Simulation summary

formula; symmetry; case; theory; calculated Kane energy parameter of the lowest vertical band-to-band transition [eV]
Br1 Cl10 Cs4 I1 Sb2; P4/mmm; gap: HSE06, wavelength: 1064, thickness: 500; r2SCAN; 0.00